DFT results

encounter complex of RhCl(CO) and HF en route to the oxidative-addition product RhHClF(CO) in the gas phase, spin triplet
functional: ωB97X-D3(BJ)
d(F–H) for the bond broken by the reaction: 0.96 Å
MBO(F–H) for the bond broken during the reaction: 0.85
distance between the Rh and F atoms that become bonded in the reaction: 2.56 Å
rhodium-fluorine bond order from Mayer analysis for the bond that the reaction forms: 0.15
distance between the Rh and H atoms that become bonded in the reaction: 2.51 Å
rhodium-hydrogen bond order from Mayer analysis for the bond that the reaction forms: 0.00